Computed values

Crystal; Symmetry; Theory; Volume [Å³/atom]
cubic AlCNb3; Pm-3m; DFT (PBEsol); 15.5
Ca2MgN2; Cc; r2SCAN+D4; 16.0
rhombohedral Na7O6Sb; R3; MACE-MPA-0 (machine-learned potential); 13.6
rhombohedral Cl6Pb2Sn; R-3m; r2SCAN+rVV10; 30.0